Cd4Se3S [P-43m] was studied in PBEsol (remark: doubtful), where its total (electronic + ionic) dielectric constant equals 12.
Within B3LYP, Nb substituting for Ge in ilmenite-type ZnGeO3 [R-3] (7.14% Nb) is found to have a computed maximum gap around the Fermi energy of 3.367 eV, a computed occupied-unoccupied gap of 1.074 eV, a net spin magnetisation per cell of 1 μ_B and a largest local magnetic moment (spin contribution) of 0.555 μ_B.
A neutral vacant C site (next to 3 Nb and 1 Si) in orthorhombic NbSiC2 [Pmn21, no. 31] (32-site supercell) was studied in optB88-vdW, where its density of states N(E) averaged over approximately EF ± 0.4 eV equals 0.447 states/eV per atom.
An As-on-Sb substitution in cubic Ru4SrSb12 [Im-3, no. 204] (1 of 24 replaced) was studied in r²SCAN, where its density of states N(E) averaged over approximately EF ± 0.4 eV equals 0.629 states/eV per atom.
Within LDA, a Ca-on-Mg substitution in tetragonal Ir2Sc3Mg [P4/mmm, no. 123] (1 of 4 replaced) is found to have a density of states N(E) averaged over approximately EF ± 0.4 eV of 0.717 states/eV per atom.
Within vdW-DF3-opt1, a Se-on-N substitution (next to 4 W) in trigonal WTaN2 [P3m1, no. 156] (25% Se doping) is found to have a density of states N(E) averaged over approximately EF ± 0.4 eV of 0.441 states/eV per atom.
Within r²SCAN, a neutral vacant In site in trigonal In2RhMg6 [P31m, no. 157] (54-site supercell) is found to have a density of states N(E) averaged over approximately EF ± 0.4 eV of 0.358 states/eV per atom.
hexagonal AgPd3 [P63/mmc, no. 194] was studied in HSE06, where its density of states N(E) averaged over approximately EF ± 0.2 eV equals 0.639 states/eV per atom.
A neutral Ge vacancy (site 1 of 2) in HfGe2SiO8 [Pm] (48-atom cell) was studied in r2SCAN+D3(BJ), where its net spin magnetisation per cell equals 3.991 μ_B and its largest local magnetic moment (spin contribution) equals 0.705 μ_B.
Within PET-MAD-S 1.6 (machine-learned potential), triclinic Sn4Au3Ag3Sb4 [P-1, no. 2] is found to have a volume of 25 Å^3/atom.
Within HSE06, cubic Hg6BeMgS8 [F-43m, no. 216] is found to have a volume of 24 Å^3/atom.
Within r²SCAN, a neutral vacant Ni site in inverse Heusler GaNiFe2 (32-atom supercell, referenced to the pure elements) is found to have a formation energy of 1.7 eV.